First-principles data

r²SCAN+rVV10 run on LiAl3As2Se2 in P-4m2 finished: bulk modulus = 56 GPa
DFT-r2SCAN run on HfLi2Se3 in #12 finished: bulk modulus = 43 GPa
DFT-r2SCAN run on WGe in #129 finished: bulk modulus = 215 GPa
r²SCAN+D4 run on LiZnSiO4H in #4 finished: bulk modulus = 96 GPa
DFT-r2SCAN run on Ga3Ni2Li2 in #166 finished: bulk modulus = 90 GPa
DFT-r2SCAN run on W11TaTi8N20 in #99 finished: bulk modulus = 327 GPa
DFT-r2SCAN run on Nd6CO7 in #149 finished: bulk modulus = 107 GPa
DFT-r2SCAN run on Cr2B9P13 in #38 finished: bulk modulus = 146 GPa
r²SCAN+rVV10 run on CuRbTe in #194 finished: bulk modulus = 34 GPa
DFT-r2SCAN run on WTi4C5 in #87 finished: bulk modulus = 292 GPa
DFT-PBEsol run on lanthanum orthotellurate (La2TeO6) in #19 finished: bulk modulus = 114 GPa
r²SCAN+rVV10 run on SnInI3 in #62 finished: bulk modulus = 14 GPa
DFT-r2SCAN run on CuPt-ordered InAs0.5P0.5 finished: bulk modulus = 63 GPa
DFT-r2SCAN run on Ta8CoPt7Ga8 in F-43m finished: bulk modulus = 192 GPa
DFT-r2SCAN run on Ni2BaP4 in #70 finished: bulk modulus = 103 GPa
r²SCAN+rVV10 run on ZnIn2P4S12 in #13 finished: bulk modulus = 30 GPa
DFT-r2SCAN run on magnesium selenate (MgSeO4) in #63 finished: bulk modulus = 68 GPa
r²SCAN+U run on TiRb2Cl4 in #15 finished: bulk modulus = 17 GPa
DFT-r2SCAN run on Sn2Pd2Ir2Hf4SbAs in #160 finished: bulk modulus = 151 GPa
DFT-r2SCAN run on Co5Ni2Pt5 in P21/m finished: bulk modulus = 217 GPa
DFT-r2SCAN run on Al3Co2La in #191 finished: bulk modulus = 101 GPa
r²SCAN+U run on Fe2Mg5Ca8Si16O48 in #5 finished: bulk modulus = 111 GPa
DFT-r2SCAN run on titanium dioxide (TiO2) in #87 finished: bulk modulus = 147 GPa; vs lab value: TiO2 (phase not stated): bulk modulus 214 GPa
DFT-r2SCAN run on CaLaAl2Si2 in P-6m2 finished: bulk modulus = 67 GPa